monoclinic HfO₂(101̄) on SrZn₂P₂(101̄1) by r2SCAN+rVV10 with HSE06 band edges -> valence offset (film less substrate) -3.30 eV, conduction offset (film less substrate) 0.921 eV
T2-phase sodium niobate, (100)-oriented surface by r2SCAN meta-GGA -> surface energy 0.97 J/m²
Fm-3m Mg2Sn(110) on F-43m CdTe(110) by r2SCAN+rVV10 -> work of separation 1.08 J/m², shortest distance across 2.79 Å, interface dipole -0.0930 eV
I4/mcm Ta5Si3(110) on P-3m1 La2O3(0001) by r2SCAN+rVV10 -> shortest distance across 1.96 Å, interface dipole 1.42 eV
Pb(111)/MnPt(110) by r2SCAN+rVV10 -> work of separation 2.06 J/m², shortest distance across 2.87 Å, contact potential -0.949 eV
ErAs(100)/Ba₃TiS₅(001) by r2SCAN+rVV10 (remark: this method failed a lab check: work of separation) -> work of separation 0.704 J/m²
V₃B₂(100)/PdSe₂(001) stack by r2SCAN+rVV10 with HSE06 band edges (remark: this method failed a lab check: a barrier's change between two metals on one substrate) -> hole barrier 0.0391 eV
I4/mmm Bi2O2Te(101) on Pnnm InS(010) by r2SCAN+rVV10 with HSE06 band edges -> valence offset (film less substrate) 1.80 eV, conduction offset (film less substrate) 0.113 eV
IrO₂(110)/BaSnO₃(100) by r2SCAN+rVV10 (remark: this method failed a lab check: work of separation) -> work of separation 2.06 J/m²
Mo₅Si₃(110)/cubic C(110) by r2SCAN+rVV10 -> shortest distance across 1.84 Å
ScPtSb(100) on TaON(111̄) by r2SCAN+rVV10 with HSE06 band edges -> valence offset (film less substrate) 3.02 eV, conduction offset (film less substrate) 0.716 eV
cubic ZnS(110) on Cs₂SnCl₆(110) by r2SCAN+rVV10 with HSE06 band edges -> valence offset (film less substrate) 2.40 eV, conduction offset (film less substrate) 1.89 eV